crystal  space group  functional  result
BaSr2Mg3  P4/mmm  r²SCAN  interband imaginary permittivity ε″ at 0.5 eV 72; interband imaginary permittivity ε″ at 0.75 eV 29; interband imaginary permittivity ε″ at 1 eV 13; interband imaginary permittivity ε″ at 1.25 eV 9.3; interband imaginary permittivity ε″ at 1.5 eV 9.9; interband imaginary permittivity ε″ at 2 eV 13
Sc3TiGa12  P4/mmm  r²SCAN  interband imaginary permittivity ε″ at 3 eV 18; interband imaginary permittivity ε″ at 5 eV 11
Hf2NbCo2  Immm  r²SCAN  interband imaginary permittivity ε″ at 3 eV 17; interband imaginary permittivity ε″ at 5 eV 8.9
SrNiAs  I4_1md  r²SCAN  interband imaginary permittivity ε″ at 3 eV 4.1; interband imaginary permittivity ε″ at 5 eV 6.0
LaSn3  P63/mmc  r²SCAN  interband imaginary permittivity ε″ at 3 eV 16; interband imaginary permittivity ε″ at 5 eV 7.7
Pt2Te4Cl  R-3m  r²SCAN+rVV10  interband imaginary permittivity ε″ at 0.5 eV 39; interband imaginary permittivity ε″ at 0.75 eV 15; interband imaginary permittivity ε″ at 1 eV 12; interband imaginary permittivity ε″ at 1.25 eV 22; interband imaginary permittivity ε″ at 1.5 eV 24; interband imaginary permittivity ε″ at 2 eV 26
Mg2PdPt  Fm-3m  r²SCAN  interband imaginary permittivity ε″ at 3 eV 8.5; interband imaginary permittivity ε″ at 5 eV 4.4
LaYAu2  P4/mmm  r²SCAN  interband imaginary permittivity ε″ at 0.5 eV 41; interband imaginary permittivity ε″ at 0.75 eV 36; interband imaginary permittivity ε″ at 1 eV 29; interband imaginary permittivity ε″ at 1.25 eV 21; interband imaginary permittivity ε″ at 1.5 eV 13; interband imaginary permittivity ε″ at 2 eV 13
Zr2Fe5B4  Fmmm  r²SCAN  interband imaginary permittivity ε″ at 3 eV 14; interband imaginary permittivity ε″ at 5 eV 9.6
BaMgIn2Sn  Imm2  r²SCAN  interband imaginary permittivity ε″ at 3 eV 16; interband imaginary permittivity ε″ at 5 eV 4.6
BaSr2Al5  P6_3/mmc  r²SCAN  interband imaginary permittivity ε″ at 0.5 eV 38; interband imaginary permittivity ε″ at 0.75 eV 45; interband imaginary permittivity ε″ at 1 eV 41; interband imaginary permittivity ε″ at 1.25 eV 22; interband imaginary permittivity ε″ at 1.5 eV 17; interband imaginary permittivity ε″ at 2 eV 20
CaPdAu5  I-4m2  r²SCAN  interband imaginary permittivity ε″ at 3 eV 9.0; interband imaginary permittivity ε″ at 5 eV 5.2
MnNi4Au  F-43m  r²SCAN  interband imaginary permittivity ε″ at 0.5 eV 97; interband imaginary permittivity ε″ at 0.75 eV 34; interband imaginary permittivity ε″ at 1 eV 29; interband imaginary permittivity ε″ at 1.25 eV 31; interband imaginary permittivity ε″ at 1.5 eV 27; interband imaginary permittivity ε″ at 2 eV 19
K2Zn3ScF12  R-3m  r²SCAN  interband imaginary permittivity ε″ at 3 eV 0.14; interband imaginary permittivity ε″ at 5 eV 0.06
eta-Ti3NiAl2N  -  r²SCAN  interband imaginary permittivity ε″ at 0.5 eV 53; interband imaginary permittivity ε″ at 0.75 eV 70; interband imaginary permittivity ε″ at 1 eV 38; interband imaginary permittivity ε″ at 1.25 eV 26; interband imaginary permittivity ε″ at 1.5 eV 25; interband imaginary permittivity ε″ at 2 eV 17
Pd6Al2B  Fm-3m  r²SCAN  interband imaginary permittivity ε″ at 3 eV 9.4; interband imaginary permittivity ε″ at 5 eV 6.5
AcPtAl4Si2  P4/mmm  r²SCAN  interband imaginary permittivity ε″ at 0.5 eV 34; interband imaginary permittivity ε″ at 0.75 eV 22; interband imaginary permittivity ε″ at 1 eV 19; interband imaginary permittivity ε″ at 1.25 eV 22; interband imaginary permittivity ε″ at 1.5 eV 23; interband imaginary permittivity ε″ at 2 eV 26
Y5IrSe4  I4/mmm  r²SCAN  interband imaginary permittivity ε″ at 0.5 eV 43; interband imaginary permittivity ε″ at 0.75 eV 30; interband imaginary permittivity ε″ at 1 eV 18; interband imaginary permittivity ε″ at 1.25 eV 7.3; interband imaginary permittivity ε″ at 1.5 eV 4.5; interband imaginary permittivity ε″ at 2 eV 4.8
Ca2Ir3ZnGa4  P-4m2  r²SCAN  interband imaginary permittivity ε″ at 3 eV 11; interband imaginary permittivity ε″ at 5 eV 5.4
BaCa2Zn2Ge2  R-3m  r²SCAN  interband imaginary permittivity ε″ at 3 eV 13; interband imaginary permittivity ε″ at 5 eV 5.5
Y3Ni2PdAl3  P-62m  r²SCAN  interband imaginary permittivity ε″ at 3 eV 13; interband imaginary permittivity ε″ at 5 eV 6.1
Zn4Al3  C2/m  r²SCAN  interband imaginary permittivity ε″ at 3 eV 9.6; interband imaginary permittivity ε″ at 5 eV 1.7
Y6SbP2S3  C2/m  r²SCAN  interband imaginary permittivity ε″ at 0.5 eV 46; interband imaginary permittivity ε″ at 0.75 eV 13; interband imaginary permittivity ε″ at 1 eV 4.9; interband imaginary permittivity ε″ at 1.25 eV 2.8; interband imaginary permittivity ε″ at 1.5 eV 2.0; interband imaginary permittivity ε″ at 2 eV 2.5
Mg3Rh5P2  P4/mbm  r²SCAN  interband imaginary permittivity ε″ at 0.5 eV 49; interband imaginary permittivity ε″ at 0.75 eV 34; interband imaginary permittivity ε″ at 1 eV 34; interband imaginary permittivity ε″ at 1.25 eV 27; interband imaginary permittivity ε″ at 1.5 eV 21; interband imaginary permittivity ε″ at 2 eV 14
ErAgPb  P-62m  r²SCAN  interband imaginary permittivity ε″ at 3 eV 19; interband imaginary permittivity ε″ at 5 eV 7.2
BaLaAg2  P4/mmm  r²SCAN  interband imaginary permittivity ε″ at 3 eV 6.9; interband imaginary permittivity ε″ at 5 eV 4.9
Ca3LaTe4  I4/mmm  r²SCAN+rVV10  interband imaginary permittivity ε″ at 0.5 eV 0.18; interband imaginary permittivity ε″ at 0.75 eV 0.56; interband imaginary permittivity ε″ at 1 eV 0.81; interband imaginary permittivity ε″ at 1.25 eV 0.97; interband imaginary permittivity ε″ at 1.5 eV 1.3; interband imaginary permittivity ε″ at 2 eV 0.45
CoPdGe4  R-3m  r²SCAN  interband imaginary permittivity ε″ at 3 eV 18; interband imaginary permittivity ε″ at 5 eV 12
Pd3Al  I4/mcm  r²SCAN  interband imaginary permittivity ε″ at 0.5 eV 51; interband imaginary permittivity ε″ at 0.75 eV 42; interband imaginary permittivity ε″ at 1 eV 27; interband imaginary permittivity ε″ at 1.25 eV 25; interband imaginary permittivity ε″ at 1.5 eV 30; interband imaginary permittivity ε″ at 2 eV 22
Ta2RuRh  I4/mmm  r²SCAN  interband imaginary permittivity ε″ at 0.5 eV 33; interband imaginary permittivity ε″ at 0.75 eV 13; interband imaginary permittivity ε″ at 1 eV 11; interband imaginary permittivity ε″ at 1.25 eV 12; interband imaginary permittivity ε″ at 1.5 eV 15; interband imaginary permittivity ε″ at 2 eV 25
Sr2Pd2As  C2/m  r²SCAN+rVV10  interband imaginary permittivity ε″ at 0.5 eV 51; interband imaginary permittivity ε″ at 0.75 eV 25; interband imaginary permittivity ε″ at 1 eV 19; interband imaginary permittivity ε″ at 1.25 eV 15; interband imaginary permittivity ε″ at 1.5 eV 10; interband imaginary permittivity ε″ at 2 eV 11
Y2ScMgC  P4/mmm  r²SCAN  interband imaginary permittivity ε″ at 3 eV 11; interband imaginary permittivity ε″ at 5 eV 5.2